HSE12s+SOC run on vanadium iridium silicide VIr4Si5 (P3m1, #156) finished: density of states within about 0.2 eV of the Fermi level = 0.302 states/eV per atom
SCAN run on antiperovskite Ca3SnO (Pm-3m, #221), ε_[111] = +1.5%, uniaxial (remark: doubtful: the gap is so narrow that the bands may be crossed or inverted) finished: computed band gap = 0.12 eV
MACE-MPA-0 (machine-learned potential) run on Pd2NiPtGe2 (P-4m2) finished: volume = 15.0 Å³ per atom
PBEsol+SOC run on intermetallic CoCu11 (C2/m, #12) finished: density of states within about 0.4 eV of the Fermi level = 0.525 states/eV per atom, largest spin moment on one atom = 1.275 μB, largest orbital moment on one atom, in size = 0.133 μB